Simulation summary

[MACE-MPA-0 (machine-learned potential)] Bi2FeAlO6 (space group R3), +1.5% biaxial strain in the (0001) plane: cell volume per atom = 12.6 Å^3/atom
[r2SCAN meta-GGA] Ag8S (space group Immm), input symmetry Immm: cell volume per atom = 19.4 Å^3/atom